Computed values

PBEsol on r2SCAN geometries predicts that Li on Ta's site in Ta4N5 in I4/m (remark: not checked against measurements) has a dissolution energy of Li with elemental bulk Li and Ta as reference states of 0.76 eV.

rev-vdW-DF2 on r2SCAN+rVV10 geometries gives one H2O molecule in MgSiO3 with an amorphous structure (at one cell's lowest site, centred 1.61 Å from the nearest atom of the undisturbed glass, closest contact H to O 1.29 Å) (remark: not checked against measurements; a learned potential made the glass; bonds of the glass change; for the intact gas, which may also react with the glass) an incorporation energy relative to the isolated gas species (negative if bound) of -1.18 eV.

optB86b-vdW on r2SCAN geometries predicts that the point defect Mn(Nb) in Nb in Im-3m, #229 (remark: not checked against measurements) has a solution energy of Mn relative to bulk Mn of 0.29 eV.

RPBE on r2SCAN geometries gives Zr on Ti's site in Ti2AlC in P63/mmc (remark: not checked against measurements) a dissolution energy of Zr with elemental bulk Zr and Ti as reference states of 0.36 eV.

r²SCAN gives the point defect P(i) in RhAl in Pm-3m, #221 (most stable site, P next to 2 Al and 4 Rh, P taken from PH3 with release of H2) (remark: not checked against measurements; the small cell strains the interstitial, raising its energy) an energy of solution ΔE_sol (ZPE not included) of 5.88 eV and a zero-point-corrected energy of solution ΔE_sol of 5.72 eV.

optB86b-vdW on r2SCAN geometries gives Ir on Al's site in AuAl2 in Fm-3m (rich limits set by the pure elements or spontaneous vacancies, ignoring other compounds) (remark: not checked against measurements) a solution energy of Ir under Au-rich conditions, relative to bulk Ir of 0.95 eV and a solution energy of Ir under Al-rich conditions, relative to bulk Ir of 1.61 eV.

PBEsol on r2SCAN geometries gives K on Mo's site in MoSi2 in I4/mmm (remark: not checked against measurements; may not be converged with the cell's size) a dissolution energy of K with elemental bulk K and Mo as reference states of 8.42 eV.

optB86b-vdW on r2SCAN geometries predicts that a substitutional vanadium impurity at the silicon site in Ti5Si3 in P63/mcm, #193 (rich limits set by the pure elements or spontaneous vacancies, ignoring other compounds) (remark: not checked against measurements) has a solution energy of V under Ti-rich conditions, relative to bulk V of 0.87 eV and a solution energy of V under Si-rich conditions, relative to bulk V of 2.93 eV.

PBE0-D3(BJ) on r2SCAN+rVV10 geometries gives one N2 molecule in Y2Si2O7 with an amorphous structure (at one cell's lowest site, centred 2.34 Å from the nearest atom of the undisturbed glass, closest contact N to O 2.45 Å) (remark: not checked against measurements; a learned potential made the glass) an incorporation energy relative to the isolated gas species (negative if bound) of 0.55 eV.

r²SCAN gives amorphous TaB2 with one added Au atom (relaxed from the largest voids, mean over sites) (remark: not checked against measurements; a learned potential made the glass) a solution energy relative to bulk Au of 2.11 eV.

HSE06 on r2SCAN geometries predicts that amorphous La2O3 with one added Ag atom (charge 0, mean over cells' lowest sites) (remark: not checked against measurements; a learned potential made the glass; the glass settled further in some cells) has a solution energy with a gas-phase Ag atom as reference of -0.68 eV.

r²SCAN gives the point defect In(i) in ZrSi2 in Cmcm, #63 (remark: not checked against measurements; it pushes an atom of Si off its site) a solution energy of In relative to bulk In of 3.80 eV.

r2SCAN+rVV10 on rescaled r2SCAN geometries predicts that Br trapped at a vacancy of Al in CoAl in Pm-3m, #221 (Br next to 8 Co and 6 Al, including the vacancy's formation, Br taken from HBr with release of H2, removed Al referred to the pure element) (remark: not checked against measurements; run without spin, though r2SCAN would give the crystal moments) has an energy of solution ΔE_sol (ZPE not included) of 6.50 eV and a solution energy including r2SCAN zero-point energy of 6.49 eV.

DD-PBE0 on r2SCAN geometries gives amorphous Zr2Al2O7 with one added Rh atom (charge +1, Fermi level at mid-gap, mean over cells' lowest sites) (remark: not checked against measurements; a learned potential made the glass) a solution energy with a gas-phase Rh atom as reference of -2.96 eV.

r2SCAN+rVV10 on r2SCAN geometries gives amorphous GeSe with one added W atom (charge 0, mean over cells' lowest sites) (remark: not checked against measurements; a learned potential made the glass) a solution energy relative to bulk W of 1.05 eV and a solution energy with a gas-phase W atom as reference of -7.30 eV.

r²SCAN predicts that Sb on N's site in NbN in P-6m2 (remark: not checked against measurements) has a heat of solution of antimony (references: bulk Sb, N2) of 10.30 eV.

PBEsol on r2SCAN geometries gives the point defect Os(Ta) in TaSi2 in P6222, #180 (remark: not checked against measurements) a dissolution energy of Os with elemental bulk Os and Ta as reference states of 1.25 eV.

PBEsol on r2SCAN geometries predicts that interstitial Fe in Ta in P42/mnm (remark: not checked against measurements) has a solution energy of Fe relative to bulk Fe of 1.27 eV.

optB86b-vdW on r2SCAN geometries gives the point defect Zn(Ni) in Ni2Al3 in P-3m1, #164 (remark: not checked against measurements) a dissolution energy of Zn with elemental bulk Zn and Ni as reference states of 1.42 eV.

PBEsol on r2SCAN geometries gives the point defect Au(Al) in ScAl in Pm-3m, #221 (rich limits set by the pure elements or spontaneous vacancies, ignoring other compounds) (remark: not checked against measurements) a solution energy of Au under Sc-rich conditions, relative to bulk Au of -1.35 eV and a solution energy of Au under Al-rich conditions, relative to bulk Au of -0.42 eV.

optB86b-vdW on r2SCAN geometries predicts that Rh on N's site in MoN in Pnma (remark: not checked against measurements; the perfect host can distort, which makes this less sure) has a heat of solution of rhodium (references: bulk Rh, N2) of 5.85 eV.

DD-PBE0 on r2SCAN geometries predicts that Pt interstitial in hydrogenated amorphous silicon nitride (a-SiN:H, 20 at.% H) (charge +3, Fermi level at mid-gap, mean over cells' lowest sites) (remark: not checked against measurements; the glass is a bond-switching model; charge or spin leaves the guest in some cells; the guest binds to a flaw of the glass in some cells) has a solution energy with a gas-phase Pt atom as reference of 0.89 eV.

PBEsol on r2SCAN geometries predicts that an extra In atom in amorphous TaB2 (relaxed from the largest voids, mean over sites) (remark: not checked against measurements; a learned potential made the glass) has a solution energy relative to bulk In of 3.38 eV.

PBEsol on r2SCAN geometries gives the point defect Na(Al) in Ru2Al3 in I4/mmm, #139 (the lowest of the inequivalent sites, rich limits set by the pure elements or spontaneous vacancies, ignoring other compounds) (remark: not checked against measurements) a solution energy of Na under Ru-rich conditions, relative to bulk Na of 2.52 eV and a solution energy of Na under Al-rich conditions, relative to bulk Na of 3.64 eV.

r²SCAN gives Ni on Nb's site in Nb4N3 in I4/mmm (the lowest of the inequivalent sites, rich limits set by the pure elements or spontaneous vacancies, ignoring other compounds) (remark: not checked against measurements) a solution energy of Ni under Nb-rich conditions, relative to bulk Ni of 2.26 eV and a solution energy of Ni under N-rich conditions, relative to bulk Ni of 0.63 eV.

r²SCAN predicts that the point defect Re(Ni) in NiSi2 in Fm-3m, #225 (remark: not checked against measurements) has a dissolution energy of Re with elemental bulk Re and Ni as reference states of 0.45 eV.

optB86b-vdW on r2SCAN geometries gives the point defect Re(Cu) in CuAl2 in I4/mcm, #140 (remark: not checked against measurements) a dissolution energy of Re with elemental bulk Re and Cu as reference states of 0.54 eV.

PBEsol on r2SCAN geometries predicts that the point defect In(i) in Mo2C in Pbcn, #60 (remark: not checked against measurements) has a solution energy of In relative to bulk In of 7.78 eV.

HSE06 on r2SCAN geometries gives an extra Co atom in amorphous Zn2SiO4 (charge -1, Fermi level at mid-gap, mean over cells' lowest sites) (remark: not checked against measurements; a learned potential made the glass) a solution energy with a gas-phase Co atom as reference of -0.25 eV.

optB86b-vdW on r2SCAN geometries predicts that Y on Al's site in PtAl2 in Fm-3m (remark: not checked against measurements; may not be converged with the cell's size) has a dissolution energy of Y with elemental bulk Y and Al as reference states of 0.47 eV.

r2SCAN+rVV10 on rescaled r2SCAN geometries predicts that P trapped at a vacancy of Al in Ni3Al in Pm-3m, #221 (P next to 12 Ni, including the vacancy's formation, P taken from P2 gas, removed Al referred to the pure element) (remark: not checked against measurements; run without spin, though r2SCAN would give the crystal moments) has an energy of solution ΔE_sol (ZPE not included) of -0.67 eV and a solution energy including r2SCAN zero-point energy of -0.67 eV.

PBEsol on r2SCAN geometries gives the point defect Ti(Ni) in Ni3Si in Pm-3m, #221 (rich limits set by the pure elements or spontaneous vacancies, ignoring other compounds) (remark: not checked against measurements) a solution energy of Ti under Ni-rich conditions, relative to bulk Ti of -0.02 eV and a solution energy of Ti under Si-rich conditions, relative to bulk Ti of -0.73 eV.